DFT results

zinc-blende BP, F atom occupying a P lattice site, 1×10²⁰ defects per cm³ in the +1 charge state, 1 unpaired spin each, F displaced from the lattice site, without phonon-carrier scattering by r2SCAN + T-matrix and Boltzmann transport (remark: this method missed its lab check on dopants that give free carriers; leaves out scattering by the defect's spin or reorientation) → reduction of the lattice thermal conductivity at 300 K 72 %, added thermal resistivity at 300 K 5.6 m K/kW
alpha-Ga2O3 (No. 167), Fe atom occupying a Ga lattice site, charge q = 0, 2S = 5, n_def = 1×10²⁰ cm⁻³, direction-averaged by PBEsol (partly with r2SCAN force constants) + T-matrix and Boltzmann transport (remark: the same calculation in r2SCAN missed its lab check; leaves out scattering by the defect's spin or reorientation) → reduction of the lattice thermal conductivity at 300 K 0.53 %, added thermal resistivity at 300 K 0.35 m K/kW